According to r2SCAN meta-GGA, an In atom (bonded to 6 O; 3.85 Å from the defect) at an O vacancy holding two H (charge +2; as one H on metal and a hydroxyl; the missing O was bonded to 2 In and 1 Ga; nearest metals Ga at 1.8 Å, In at 2.3 Å, In at 2.4 Å, Ga at 3.2 Å and In at 3.4 Å) in amorphous InGaZnO4 of low density (5.24 g/cm³) (remark: such values missed their lab check, which had only other elements; a learned potential made the glass) has an indium-115 quadrupolar coupling C_Q of 176 MHz and a quadrupolar asymmetry parameter ηQ of 0.23.